DFT results

ωB97X-D3(BJ) run on gaseous SnH3(SH)⁻, doublet, anion of: trihydrido(sulfanyl)tin finished: energy of zero-point vibrations = 0.706 eV, lowest harmonic vibrational wavenumber = 138 cm^-1, maximum harmonic vibrational wavenumber = 2753 cm^-1
ωB97X-D3(BJ) run on gaseous Zr(NHMe)4⁻, doublet, anion of: tetrakis(methylamido)zirconium (remark: more diffuse functions might bind the anion more; the ion is at best metastable) finished: energy of zero-point vibrations = 5.736 eV
ωB97X-D3(BJ) run on gaseous MoO2Me⁺, singlet, cation of: methyldioxomolybdenum finished: energy of zero-point vibrations = 1.146 eV, lowest harmonic vibrational wavenumber = 131 cm^-1, maximum harmonic vibrational wavenumber = 3167 cm^-1
ωB97X-D3(BJ) run on gaseous OsO3, name: osmium trioxide finished: energy of zero-point vibrations = 0.248 eV